When the aqueous conversion of [InCl3(OH)(H2O)2]⁻ (distorted octahedral, singlet) to [InCl3(OH)(H2O)]⁻ (trigonal bipyramidal, singlet) (balanced by liquid water) is calculated with LC-ωPBE-D3(BJ)/SMD//B3LYP-D4 with no outer waters (remark: not checked against measurements), the standard Gibbs free energy change at 25 °C is -15.5 kJ mol⁻¹.
We ran transition-state theory on HSE06-D3(BJ)//r²SCAN+rVV10 on (dimethylamino)trimethylsilane adsorbed on amorphous HfO₂ surface bearing 6.7 OH groups per nm² (1.19 nm² cell) (remark: not checked against measurements; one patch of a glass that a learned potential made) and found that its Arrhenius activation energy of molecular desorption at 250 °C is 1.14 eV, its 150 °C rate constant for desorption as the intact molecule, as log10(k/s⁻¹) is 5.8, its 250 °C rate constant for desorption as the intact molecule, as log10(k/s⁻¹) is 8.4, its 350 °C rate constant for desorption as the intact molecule, as log10(k/s⁻¹) is 10.1 and its 450 °C rate constant for desorption as the intact molecule, as log10(k/s⁻¹) is 11.4.
When Ta(Nb) in Nb (space group Im-3m) is calculated with r²SCAN + defect scattering theory (remark: spin-orbit coupling would change it), the specific residual resistivity (dilute limit) is 0.165 μΩ cm per at.%.
We ran DFT-LDA on wurtzite GaN with Gd on 33.3% of the cation sites (stress-free, one quasi-random Ga32Gd16N48 cell, lowest unconstrained path found for polarization reversal in 48 formula units) (remark: not checked against measurements) and found that its energy barrier to polarisation reversal, ΔEb is 52.9 meV per formula unit.
We ran LAK + Landauer transport on the asymmetric (-3 -4 1)/(1 2 -1) GB (θ = 88°) in TiSi with the FeB structure (remark: the same calculation in r2SCAN missed its lab check on pure metals' clean boundaries; a form of nearly equal energy has another resistance; may not be converged) and found that its area-specific resistance is 6.05 fΩ m², its mean electron reflection probability for incidence from the (-3 -4 1) grain is 59.1 %, its mean electron reflection probability for incidence from the (1 2 -1) grain is 59.3 % and its conductance per area from the Landauer formula is 0.09788 ×10¹⁵ S/m².
We ran PBEsol on HSE06 geometries on V(O)–V(Si) in sinoite (Si₂N₂O) (charge 0, spin 1, about C1 symmetry, nucleus: Si with 1 O at 1.63 Å and 3 N at 1.69 to 1.74 Å, 1.69 Å from the atom with the most spin, the higher in isotropic coupling's size of 2 such) (remark: the ground state is unsure; the isotropic part lacks core polarization) and found that its isotropic ²⁹Si hyperfine parameter A_iso is 11.7 MHz and its ²⁹Si anisotropic hyperfine parameter b (with A∥ = a + 2b) is -0.99 MHz.
When a 6-atom Rh cluster on bare MgO(100) (unreacted with the surface) is calculated with rev-vdW-DF2 (remark: the same calculation in r2SCAN+rVV10 missed its lab check; the program warned about an electronic state), the energy of the heaped or upright form less the flat-lying form is -2.36 eV.
When Hf diffusing interstitially in diamond cubic Si (space group Fd-3m) (path: the lowest for long-range travel, charge 0) is calculated with hybrid DFT (HSE06) (remark: a change of spin could lower the barrier; the same calculation in r2SCAN missed its lab check), the lowest eigenvalue of the saddle-point elastic dipole tensor relative to the orientation-averaged ground state (positive for lattice expansion) is -2.5 eV, the ΔP2 (ΔP1 ≤ ΔP2 ≤ ΔP3), principal values of the saddle-point elastic dipole minus the orientation-averaged ground-state dipole, positive = expansive is 5.6 eV and the maximum eigenvalue of the elastic dipole difference P_saddle − ⟨Pgs⟩, with ⟨ ⟩ the average over orientations (positive = expansive) is 17.2 eV.
When the reaction CoO(tmeda)* → Co(tmeda)* + O* on Co(0001) (tmeda: tetramethylethylenediamine) is calculated with harmonic transition-state theory on r²SCAN+rVV10//rev-vdW-DF2 (remark: the same calculation in rev-vdW-DF2 missed its lab check on barriers), the 200 °C forward rate constant, log10(k/s⁻¹) is 10.8, the 300 °C forward rate constant, log10(k/s⁻¹) is 11.1, the 400 °C forward rate constant, log10(k/s⁻¹) is 11.3 and the log10 of the backward rate constant in site⁻¹ s⁻¹ at 300 °C and unit coverages is 12.8.
When the abstraction reaction ScBr₃ + SiH₃ → ScBr₂ + SiH₃Br in the gas phase is calculated with ωB97X-D3(BJ), the length of the newly formed Si–Br bond in the second product is 2.21 Å, the MBO of the newly formed Si–Br bond in product 2 is 1.13 and the Hirshfeld charge of the silicon atom in the second product is 0.31 e.
When a Ga atom (bonded to 4 O at 1.81 to 1.88 Å) in amorphous oxide with a metal composition of In:Ga:Zn = 1:2:1 (defect-free, quenched sample 2) is calculated with HSE06 on r²SCAN geometries (remark: such values missed their lab check; a learned potential made the glass), the ⁷¹Ga quadrupole coupling C_Q (eQV_zz/h) is 17.9 MHz.
We ran DFT (r2SCAN) on RuAl (space group Pm-3m) (under a constant hydrostatic pressure of 8 GPa, in tension along [111], other stresses relaxed, stress and strain counted from the hydrostatic state) (remark: run without spin, though a magnetic state lies lower at the highest stress; past the first instability in r2SCAN) and found that its shortest Ru–Al bond length at peak stress among bonds present in the unstrained crystal is 2.51 Å, its max. Ru-Al interatomic distance at max. stress (zero-strain neighbor list) is 3.00 Å, its shortest Ru–Ru bond length at peak stress among bonds present in the unstrained crystal is 3.05 Å, its maximum Ru-Ru distance at maximum stress among pairs that are neighbors at zero strain is 3.05 Å, its shortest Al–Al bond length at peak stress among bonds present in the unstrained crystal is 3.05 Å and its maximum Al-Al distance at maximum stress among pairs that are neighbors at zero strain is 3.05 Å.
When gaseous CrO2Cl(NH2) (name: amidochlorodioxochromium) is calculated with ωB97M-V//ωB97X-D3(BJ), the Cr 3d AO contribution to the excess-electron MO (optimized anion) is 64 %, the O 2p AO contribution to the excess-electron MO (optimized anion) is 19 %, the Cl 3p AO contribution to the excess-electron MO (optimized anion) is 8 %, the contribution from outside the free atoms' occupied shells to the extra electron's orbital in the optimised anion is 5 % and the r_rms of the extra electron's orbital in the relaxed anion is 1.3 Å.
When the band of the Si-O stretch of OH bonded to Si (mixed with the motion of the slab's own bonds; one mode per cell) at the reacting site before the step O-H* + SiMe3(OEt) → O-SiMe3* + EtOH on amorphous SiO₂ slab bearing 4.1 OH per square nanometer of surface (1.5 nm² cell) is calculated with r²SCAN+rVV10 (remark: one small patch, and a learned potential made the glass; less sure, as it couples to atoms that were held), the relative weight of the specified vibration in the band is 60 %.
We ran ωB97X-D3(BJ) on gaseous Rh(NH2)(chd)⁺ (doublet, cation of: amido(1,3-cyclohexadiene)rhodium) and found that its zero-point energy correction is 4.132 eV.
We ran RPBE//r²SCAN+rVV10 on the reaction OH(surface) + HBr(g) → Br(surface) + H2O(g) on OH-terminated a-InGaZnO₄ (rearranged) after substitution of Br for 1.7 OH per nm² (1.16 nm² cell) (remark: not checked against measurements; one patch of a glass that a learned potential made) and found that its mean differential reaction energy over the range from zero to this coverage is -0.86 eV and its average ΔE of reaction over the coverage range from 0.9 per nm² to the present coverage is -0.61 eV.
We ran r²SCAN+rVV10 with PBEsol's Born charges and ε∞ on the 4-formula-unit SrTiO₃ perovskite supercell with 1 Ba substituted for Sr ((001) film clamped to the lattice of SrRuO3, space group Pm, pseudocubic axes a ≤ b, single domain at 0 K and fixed strain) (remark: this method missed its lab check; for one orientation of the dopants; seems to include a switch that may be irreversible; the cell is polar, so this may be a frozen ferroelectric's response; omits the quantum motion that keeps real SrTiO3 non-polar) and found that its large-signal out-of-plane permittivity over ±1 MV/cm is 295, its field-induced polarization perpendicular to the film at 1 MV/cm, for the stiffer field polarity is 6.12 μC cm⁻² and its energy density ∫E dP on charging to 1 MV/cm in the stiffer of the two out-of-plane directions is 2.71 J/cm³.
When the reaction Ga(CH3)2* + F* + CH4(g) → Ga(CH3)3* + HF(g) at a top Ga atom (originally bonded to 3 F and 2 O) on F-terminated β-Ga₂O₃(010) (11.6 F/nm²) (1.37 nm² cell) is calculated with ωB97M-V//r²SCAN+rVV10 (remark: not checked against measurements; a state may be metastable; the surface is metastable, as it has a lower form), the ΔE_rxn for the ligand-uptake step is 1.95 eV.
When the gas-phase reaction CH2CHI → C2H2 + HI is calculated with r²SCAN+rVV10//PBE0-D3(BJ) (remark: not checked against measurements), the molar enthalpy of reaction at 298 K is 146.9 kJ mol⁻¹.
We ran harmonic free energies on r²SCAN+rVV10//rev-vdW-DF2 on a layer of O adatoms on C54-TiSi₂(131) with Si/Ti termination (lattice constants a < b < c) (1.11 nm² cell) (remark: not checked against measurements; rough, and ignores reactions; a lower bound, as no denser layer was counted) and found that its equilibrium θ under O₂ (10 Pa, 200 °C) is 16.3 per nm², its equilibrium θ under O₂ (10 Pa, 300 °C) is 16.3 per nm² and its equilibrium θ under O₂ (10 Pa, 400 °C) is 16.3 per nm².
When wurtzite Zn₀.₆₇Mg₀.₃₃O with 4.17% Li on the cation sublattice compensated by V_O on 2.08% of O sites (stress-free, one quasi-random Zn30Mg16Li2O47 cell) is calculated with DFT (PBEsol) (remark: not checked against measurements), the stiffened longitudinal acoustic velocity along c is 6.54 km s⁻¹.
We ran B3LYP-D4/C-PCM with 12 explicit outer waters on aqueous [Ga(C3H2O4)(OH)(H2O)3] (octahedral, singlet, ligand bound by 2 carboxyl O; ligand, in any protonation state: malonate) and found that its mean Ga–O_carboxyl distance is 1.982 Å, its average Ga–OH bond length is 1.910 Å, its mean gallium–oxygen distance for inner-sphere water ligands is 2.041 Å, its count of donated hydrogen bonds to outer-sphere water is 6 and its total number of HBs accepted from the outer solvating waters is 5.
When C54 TiGe₂ (space group Fddd) (r2SCAN structure, axes a < b < c) is calculated with r²SCAN with spin–orbit coupling, the ρ₀λ product along a (constant mean free path approximation) is 12.8 ×10⁻¹⁶ Ω m², the product of bulk resistivity and electron mean free path for current along b, with constant mean free path is 14.8 ×10⁻¹⁶ Ω m², the ρ₀λ product along c (constant mean free path approximation) is 15.4 ×10⁻¹⁶ Ω m² and the ρλ product (constant mean free path, from the direction-averaged conductivity) is 14.2 ×10⁻¹⁶ Ω m².
We ran r²SCAN molecular dynamics on the recoil ejection of SiF2 from the surface of Si0.5Ge0.5(100)-(2×1), with one H on each dimer atom, then modified (added HF: 1.6 per nm²) (kick along the outward normal to the group SiF2 as a whole, which has 1 Si-Si and 1 Si-Ge bonds to the surface and whose Si lies 1.45 Å below the highest atom, 1.22 nm² cell at 0 K) (remark: not checked against measurements) and found that its estimated kinetic energy of outward center-of-mass motion of escaped SiF₂ for a recoil of 4.909 eV is 0.04 eV and its estimated kinetic energy of outward center-of-mass motion of escaped SiF₂ for a recoil of 5.179 eV is 0.19 eV.
We ran r²SCAN-D4//ωB97X-D3(BJ) on the gas-phase ion-pair formation e⁻ + Ge(allyl)Cl3 → GeCl3⁻ + allyl⁺ + e⁻ (remark: not checked against measurements) and found that its thermodynamic threshold (T = 0 K) is 6.92 eV.
When interstitial C paired with Mn substituting for Cu in Cu (space group Fm-3m) (108-site supercell, 1.86 Å apart, sharing 4 host neighbours, C beside 5 Cu) is calculated with DFT (r2SCAN), the shortest C-Cu interatomic distance is 1.92 Å.
When pseudomorphic niobium on a single layer of WS₂ (1 monolayer) is calculated with r²SCAN+rVV10, the work function, φ is 4.38 eV, the shortest adlayer–S(substrate) interatomic distance, first adlayer is 2.38 Å, the net Bader charge per atom of the first layer is 0.68 e, the unsigned Hirshfeld spin moment per atom in the outermost layer is 0.00 Bohr magnetons and the surface-layer d-band centre with respect to the Fermi level is 0.39 eV.
We ran ωB97M-V/C-PCM//B3LYP-D4 on aqueous-phase Si–N bond cleavage by H2O in the silicon nitride model cluster Si(NH₂)₂F-NHSiH₃ (no further explicit waters, etchant at 1 mol/L, associative path) (remark: this method missed its lab check; the change with temperature is unreliable; probably overstates the barrier, as another protonated group would leave first; ωB97M-V's Si-N barriers are far below those from measured etch rates) and found that its decadic logarithm of the Eyring–Polanyi rate per bond in s⁻¹ at 80 °C in neat water is -5.4 and its decadic logarithm of the Eyring–Polanyi rate per bond in s⁻¹ at 160 °C in neat water is -2.0.
When HF + Ge(OH)₃(GeH₃) → GeH₄ + GeF(OH)₃ (in water) (undissociated molecules at 1 mol/L in pure water, no explicit solvent) is calculated with PBE0-D3(BJ)/SMD//B3LYP-D4 (remark: checked against only a few measurements; the continuum hydrates HF too weakly), the free-energy change ΔG from reactants to products at 25 °C is -20.1 kJ mol⁻¹.
We ran RPBE on the asymmetric 33.6° grain boundary (-2 -13 5)/(-3 -3 2) (Σ33) in fcc Al (remark: not checked against measurements; sensitive to the k-points) and found that its grain boundary energy per unit area is 0.55 J/m^2.
When Ta at the coincidence interface of Ru(0001) with bcc Ta(110) (most stable site, one solute atom per 0.76 nm², matched at 6:5 surface cells, rotated by 19.5°, Ta strained by 0.2% and -1.8%) is calculated with DFT (r2SCAN) (remark: an idealized interface, with no sites tried inside the Ta), the distance from the Ta solute to the nearest Ru atom is 2.64 Å, the q_Bader of the Ta solute is 1.41 e and the tantalum solute atomic volume from Voronoi analysis is 14.0 Å3.
We ran hybrid DFT (HSE06) on Se(C) in 4H-SiC (space group P6₃mc) (on the hexagonal site of C, net spin 1 μB at charge +1 and 0 μB at charge 0) (remark: from an extrapolated curve; such barriers missed their lab check, and real ones can be far lower) and found that its height of the crossing point above the initial-state minimum in the configuration coordinate diagram, electron capture at q = +1 is 0.01 eV.